Computed values

compound  space group  system  theory  unit-cell edge length a [Å]  unit cell dimension c [Å]  ⟨d⟩ from the doped site to its 4 NNs [Å]  relative change in mean atomic volume [%]
NiSiP2  #156  Ge_{Si}, site fraction 1/9  r2SCAN  3.480  6.399  2.335  0.522